First-principles data

MgZn3S2Se2 [Fmm2] by PBEsol => Zn2SSe–Mg2SSe mixing energy (P-4m2 endmembers as reference) 9.043 meV/atom
MgZnSSe [I212121] by WC (remark: doubtful: it includes the strain energy of another functional's geometry) => Zn2SSe–Mg2SSe mixing energy (P-4m2 endmembers as reference) 11.04 meV/atom